First-principles data

| Compound | System | Theory | Cl rise (t = 10.17 fs) [Å] | Cl rise (t = 21.81 fs) [Å] | Cl rise (t = 34.98 fs) [Å] | Cl rise (t = 49.89 fs) [Å] | Cl rise (t = 66.52 fs) [Å] | Cl rise (t = 84.66 fs) [Å] |
|---|---|---|---|---|---|---|---|---|
| (110)-oriented copper with 11.2 × 10¹⁴ chlorine atoms/cm² added to its bare surface | recoil ejection of Cl from the surface, individual trajectory of chlorine recoiling perpendicularly outward from the very top of the slab, initial kinetic energy 4.817 eV, 2 Cl–Cu bonds to the surface, 0 K, 0.72 nm² cell | r2SCAN molecular dynamics | 0.51 | 1.04 | 1.57 | 2.08 | 2.58 | 3.06 |